DFT results

When the etch step (*Si)2(*SiH)Si(NH2) + H2O(g) → (*Si)2Si(NH2)(OH) + *SiH2 (H2O breaking the Si-Si dimer bond) on Si(100)-2×1 with the dangling bond of every dimer atom saturated by one H (1.18 nm² cell) is calculated with r2SCAN+rVV10, the Si-O distance at the transition state (a bond that the reaction forms) is 1.95 Å, the Si-H distance at the transition state (a bond that the reaction forms) is 2.22 Å, the scissile O–H bond length in the transition structure is 1.00 angstrom, the TS bond distance of the Si–Si bond cleaved in the reaction is 3.12 angstrom and the lower bound on the imaginary frequency of the transition state is 233 cm^-1.

We ran r2SCAN+rVV10 on the etch step (*O)3SiH + H2O(g) → (*O)3Si(OH) + H2(g) (H2O replacing H) on (101) surface of α-cristobalite SiO2 with a single-silanol density of 4.9 nm⁻² (1.63 nm² cell) and found that its Si-O distance at the transition state (a bond that the reaction forms) is 1.86 Å, its H-H distance at the transition state (a bond that the reaction forms) is 1.09 Å, its scissile O–H bond length in the transition structure is 1.16 angstrom, its scissile Si–H bond length in the transition structure is 1.69 angstrom and its lower bound on the imaginary frequency of the transition state is 1231 cm^-1.

We ran r2SCAN+rVV10 on the etch step (*N)3SiF + H2O(g) → (*N)2SiF(OH) + *NH (H2O breaking the Si-N back bond) on amorphous Si3N4 with 4.3 NH2 and 4.3 NH per nm² (at the Si that starts bonded to F at 1.61, N at 1.74, N at 1.74 and N at 1.75 Å, whose 1.74 Å bond breaks, 1.16 nm² cell) (remark: one patch of a glass that a learned potential made; one site of one small amorphous model; the surface is metastable, as it has a lower form) and found that its Si-O distance at the transition state (a bond that the reaction forms) is 1.83 Å, its N-H distance at the transition state (a bond that the reaction forms) is 1.50 Å, its scissile O–H bond length in the transition structure is 1.09 angstrom, its scissile Si–N bond length in the transition structure is 2.10 angstrom and its lower bound on the imaginary frequency of the transition state is 661 cm^-1.